Calculated properties

| Formula | Space group | System | Method | Remark | Result |
|---|---|---|---|---|---|
| β-SiC | - | Cd-for-Si substitution (Cd_{Si}), charge +1, 3 unpaired electrons, no free-carrier scattering, 1e20 defects/cm³ | PBEsol (partly with r²SCAN force constants) + T-matrix and Boltzmann transport | the same calculation in r2SCAN missed its lab check on dopants that give free carriers; the defect's scattering is probably a little low; leaves out scattering by the defect's spin or reorientation; may not be converged in the phonon mesh; from a small supercell, whose images affect the defect strongly; sensitive to a small gap between the defect's levels | κ_L (300 K, defect IFC perturbation only) 249 W/(m·K) |
| wurtzite AlN | P63mc | Sr on Al's site, charge -1, no free-carrier scattering, averaged over directions | PBEsol (partly with r²SCAN force constants) + T-matrix and Boltzmann transport | the same calculation in r2SCAN missed its lab check on dopants that give free carriers; the defect's scattering is probably a little low | lattice thermal conductivity κ_L (300 K, 1e17 defects/cm³) 310 W/(m·K); phonon thermal conductivity at 300 K and a defect density of 1 × 10¹⁸ cm⁻³ 292 W/(m·K); lattice thermal conductivity at 300 K for a defect concentration of 1 × 10¹⁹ cm⁻³ 228 W/(m·K); lattice thermal conductivity at 300 K for a defect concentration of 1 × 10²⁰ cm⁻³ 106 W/(m·K); 300 K lattice thermal conductivity at a defect density of 1E21 cm-3 30.0 W/(m·K) |
| β-Ga2O3 | C2/m | interstitial Fe, charge +1, 3 unpaired electrons, no free-carrier scattering, 1e20 defects/cm³, averaged over directions | HSE06 (partly with r²SCAN force constants) + T-matrix and Boltzmann transport | the same calculation in r2SCAN missed its lab check on dopants that give free carriers; the defect's scattering is probably a little low; leaves out scattering by the defect's spin or reorientation; rough, as an atom is too loosely held to be harmonic | LTC at 300 K with a 20 nm boundary MFP 4.82 W/(m·K); LTC at 300 K with a 100 nm boundary MFP 7.15 W/(m·K); LTC at 300 K with a 1000 nm boundary MFP 10.2 W/(m·K) |
| cubic diamond (C) | - | substitutional O (O_{C}), neutral, 2 unpaired electrons, 1e20 defects/cm³ | HSE06 (partly with r²SCAN force constants) + T-matrix and Boltzmann transport | the same calculation in r2SCAN missed its lab check; leaves out scattering by the defect's spin or reorientation; from a small supercell, whose images affect the defect strongly | κ_L (300 K, defect mass perturbation only) 2240 W/(m·K); κ_L (300 K, defect IFC perturbation only) 934 W/(m·K) |
| rutile SnO2 | P42/mnm, tetragonal | vacant O lattice site, neutral, 1e20 defects/cm³, averaged over directions | PBEsol (partly with r²SCAN force constants) + T-matrix and Boltzmann transport | the same calculation in r2SCAN missed its lab check; a lower structure may have been missed; this charge state may not be the stable one | LTC at 300 K with a 20 nm boundary MFP 8.85 W/(m·K); LTC at 300 K with a 100 nm boundary MFP 13.7 W/(m·K); LTC at 300 K with a 1000 nm boundary MFP 17.9 W/(m·K) |
| zinc-blende GaAs | F-43m | Mo on Ga's site, charge -1, no free-carrier scattering, 1e20 defects/cm³ | PBEsol (partly with r²SCAN force constants) + T-matrix and Boltzmann transport | the same calculation in r2SCAN missed its lab check on dopants that give free carriers; the defect's scattering is probably a little low; the change in the bonds probably reaches beyond the atoms calculated; from a small supercell, whose images affect the defect strongly; sensitive to a small gap between the defect's levels | LTC at 300 K with a 20 nm boundary MFP 5.33 W/(m·K); LTC at 300 K with a 100 nm boundary MFP 10.8 W/(m·K); LTC at 300 K with a 1000 nm boundary MFP 19.7 W/(m·K) |
| B1 MgO | - | C-for-O substitution (C_{O}), charge -2, no free-carrier scattering, 1e20 defects/cm³ | r²SCAN + T-matrix and Boltzmann transport | this method missed its lab check on dopants that give free carriers | κ_L (300 K, defect mass perturbation only) 53.5 W/(m·K) |
| wurtzite InN | - | Sn-for-In substitution (Sn_{In}), charge +1, no free-carrier scattering, 1e20 defects/cm³, averaged over directions | HSE06 (partly with r²SCAN force constants) + T-matrix and Boltzmann transport | the same calculation in r2SCAN missed its lab check on dopants that give free carriers; the defect's scattering is probably a little low | κ_L (300 K, defect IFC perturbation only) 106 W/(m·K) |